At the r²SCAN level, interstitial oxygen at the coincidence boundary between the (110) face of tetragonal WSi2 and the N-terminated TiN(111) surface (1 solute per 0.71 nm², 4:9 surface unit cell match, twist angle 0.2°, TiN strain 1.2% and 0.4%) (remark: not checked against measurements; an idealized interface, with no sites tried inside the TiN) shows an interstitial-solute segregation energy to the TiN fracture surface from bulk WSi2 (negative for favorable segregation) of -2.14 eV.